{"compound": "Ba4SrRu3O12", "space_group": "P63mc", "method": "r2SCAN meta-GGA", "mean Bader basin volume (Ba) [Å³]": 23.1, "mean Bader basin volume (Sr) [Å³]": 14.9, "mean Bader basin volume (Ru) [Å³]": 9.9, "mean Bader basin volume (O) [Å³]": 13.2}
{"compound": "tetragonal Ni4Rh3", "space_group": "I4/mmm", "method": "r2SCAN meta-GGA", "mean Bader basin volume (Ni) [Å³]": 10.8, "mean Bader basin volume (Rh) [Å³]": 14.0}
{"compound": "triclinic C13H17BrCl2N2OPtS", "space_group": "P-1", "method": "r2SCAN+rVV10", "mean Bader basin volume (Br) [Å³]": 35.7, "mean Bader basin volume (Cl) [Å³]": 31.9}
{"compound": "CaY3In2", "space_group": "Pmma", "method": "r2SCAN meta-GGA", "mean Bader basin volume (Ca) [Å³]": 16.3, "mean Bader basin volume (Y) [Å³]": 20.8, "mean Bader basin volume (In) [Å³]": 46.8}
{"compound": "Sc3IrIn3Sn2", "space_group": "P-62m", "method": "r2SCAN meta-GGA", "mean Bader basin volume (Sc) [Å³]": 13.1, "mean Bader basin volume (Ir) [Å³]": 26.3, "mean Bader basin volume (In) [Å³]": 21.8, "mean Bader basin volume (Sn) [Å³]": 33.9}
{"compound": "monoclinic Ba3PuO6", "space_group": "P21/c", "method": "r2SCAN+U", "mean Bader basin volume (Ba) [Å³]": 24.5, "mean Bader basin volume (Pu) [Å³]": 13.8, "mean Bader basin volume (O) [Å³]": 15.9}
{"compound": "tetragonal SrMg2ZnSn", "space_group": "I4mm", "method": "r2SCAN meta-GGA", "mean Bader basin volume (Sr) [Å³]": 21.5, "mean Bader basin volume (Mg) [Å³]": 9.6, "mean Bader basin volume (Zn) [Å³]": 39.4, "mean Bader basin volume (Sn) [Å³]": 49.1}
{"compound": "rhombohedral Cu8ZnIn3", "space_group": "R3m", "method": "r2SCAN meta-GGA", "mean Bader basin volume (Cu) [Å³]": 13.0, "mean Bader basin volume (Zn) [Å³]": 13.9, "mean Bader basin volume (In) [Å³]": 17.5}
{"compound": "orthorhombic Zr11VO24", "space_group": "Pmm2", "method": "r2SCAN+U", "mean Bader basin volume (Zr) [Å³]": 9.9, "mean Bader basin volume (V) [Å³]": 7.4, "mean Bader basin volume (O) [Å³]": 12.0}
{"compound": "tetragonal SrZn2InAl", "space_group": "I4mm", "method": "r2SCAN meta-GGA", "mean Bader basin volume (Sr) [Å³]": 20.1, "mean Bader basin volume (Zn) [Å³]": 22.3, "mean Bader basin volume (In) [Å³]": 30.1, "mean Bader basin volume (Al) [Å³]": 17.9}
{"compound": "orthorhombic Sr3CaSb2S", "space_group": "Immm", "method": "r2SCAN+rVV10", "mean Bader basin volume (Sr) [Å³]": 22.3, "mean Bader basin volume (Ca) [Å³]": 15.0, "mean Bader basin volume (Sb) [Å³]": 65.2, "mean Bader basin volume (S) [Å³]": 29.4}
{"compound": "trigonal TaVGaC", "space_group": "P-3m1", "method": "r2SCAN meta-GGA", "mean Bader basin volume (Ta) [Å³]": 13.6, "mean Bader basin volume (V) [Å³]": 9.6, "mean Bader basin volume (Ga) [Å³]": 18.2, "mean Bader basin volume (C) [Å³]": 10.8}